Within GGA-PBEsol, a neutral Ga-on-Al antisite (site 1 of 2) in Ga3Al2P5 [Cm] (30-atom cell) (remark: doubtful) is found to have a theoretical width of the largest electronic gap close to E_F of 1.405 eV.
The neutral tantalum vacancy in ordered LiTa0.5Nb0.5O3 [R3] (supercell size: 40 atoms) was studied in LAK, where its theoretical width of the largest electronic gap close to E_F equals 1.889 eV and its theoretical occupied-unoccupied gap equals 0.000 eV.